Computed values

Crystal  Symmetry  Case  Method  Wave-like tunneling fraction of the lattice thermal conductivity at 300 K from the Boltzmann transport equation in r2SCAN with the mass of one element altered [%]  r2SCAN BTE 4ph share of heat-carrying phonon scattering at T = 300 K with mass substitution on one element [%]  Phonon MFP at 50% κL accumulation at 300 K from the r2SCAN BTE with the atomic mass of one element modified [nm]  r2SCAN phonon thermal conductivity in the a direction at 300 K from Boltzmann transport theory with one element's mass artificially altered [W/m·K]  r2SCAN lattice thermal conductivity κ_lat in the b direction at 300 K from the Boltzmann transport equation with one element's mass altered [W/m·K]  c-axis lattice thermal conductivity at 300 K from the Boltzmann transport equation in r2SCAN with the atomic mass of one element altered [W/m·K]
monoclinic Hg2BeTe3  Cc  temperature: 300, mass of: Hg, mass: 9.0  Boltzmann equation in r²SCAN+rVV10, with Hg's mass set to 9  9.00  24.0  58.8  2.50  2.14  2.22
rhombohedral ZnInGaO4  R3m  temperature: 300, mass of: In, mass: 230.0  Boltzmann equation in r²SCAN, with In's mass set to 230  1.15  5.9  143.1  21.44  21.44  15.68
monoclinic Zn2Sn2AsP3  C2  temperature: 300, mass of: Zn, mass: 9.0  Boltzmann equation in r²SCAN, with Zn's mass set to 9  0.23  6.7  352.5  23.59  20.96  23.03
triclinic AgZn3InS5  P1  temperature: 300, mass of: Ag, mass: 63.5  Boltzmann equation in r²SCAN, with Ag's mass set to 63.5  3.07  24.3  224.5  6.45  5.96  5.82
pyrochlore Sm2Sn2O7  -  temperature: 300, mass of: Sn, mass: 195.1  Boltzmann equation in r²SCAN, with Sn's mass set to 195.1  7.58  8.1  88.5  5.71  5.71  5.71
chalcopyrite AgAlTe2  -  temperature: 300, mass of: Al, mass: 108.0  Boltzmann equation in r²SCAN+rVV10, with Al's mass set to 108  5.11  25.1  72.2  1.70  1.70  1.76
trigonal Nd2GeI2  P-3m1  temperature: 300, mass of: I, mass: 79.9  Boltzmann equation in r²SCAN+rVV10, with I's mass set to 79.9  0.93  9.7  38.3  7.46  7.46  1.00
BiScS3  Pnma  temperature: 300, mass of: Sc, mass: 118.0  Boltzmann equation in r²SCAN+rVV10, with Sc's mass set to 118  7.16  9.2  32.9  1.49  4.02  1.14
hexagonal Mg3SiO5  P63mc  temperature: 300, mass of: Mg, mass: 40.1  Boltzmann equation in r²SCAN, with Mg's mass set to 40.1  38.72  13.7  2.2  1.61  1.61  2.16
cubic OsGe  P213  temperature: 300, mass of: Os, mass: 101.1  Boltzmann equation in r²SCAN, with Os's mass set to 101.1  1.00  5.0  41.8  10.87  10.87  10.87
tetragonal Cu2InBS4  I-4  temperature: 300, mass of: B, mass: 27.0  Boltzmann equation in r²SCAN, with B's mass set to 27  3.63  11.6  64.0  4.16  4.16  4.13
orthorhombic Li3AgS2  Ibam  temperature: 300, mass of: Ag, mass: 27.0  Boltzmann equation in r²SCAN+rVV10, with Ag's mass set to 27  9.46  17.0  24.9  3.94  3.71  3.48
Zn2Ge2AsP3  C2  temperature: 300, grain: 50, mass of: As, mass: 31.0  Boltzmann equation in r²SCAN+rVV10, with As's mass set to 31  0.30  10.1  428.1  39.73  36.36  39.24
orthorhombic HgZn2Te3  Imm2  temperature: 300, mass of: Hg, mass: 65.4  Boltzmann equation in r²SCAN+rVV10, with Hg's mass set to 65.4  2.72  32.5  69.7  3.81  4.12  3.76
B1 MgSe  -  temperature: 300, grain: 20, mass of: Mg, mass: 6.0  Boltzmann equation in r²SCAN+rVV10, with Mg's mass set to 6  0.74  19.3  89.1  17.06  17.06  17.06
tetragonal MgHg2CdS4  I-42m  temperature: 300, mass of: Hg, mass: 112.4  Boltzmann equation in r²SCAN, with Hg's mass set to 112.4  10.53  38.8  31.0  1.39  1.39  0.99